{"formula": "monoclinic HfO2", "sg": "P21/c", "case": "Ba on Hf's site next to interstitial H, charge 0, spin 1/2, about C1 symmetry, nucleus: Ba with 8 O at 2.39 to 3.22 Å and 1 H at 2.95 Å, part of the defect, 4.43 Å from the atom with the most spin", "xc": "DD-PBE0 on HSE06 geometries", "remark": "this charge is never the stable one; the isotropic part lacks core polarization", "isotropic ¹³⁷Ba hyperfine coupling a [MHz]": 85.9, "axial ¹³⁷Ba hyperfine coupling b (A∥ = a + 2b) [MHz]": 27.4}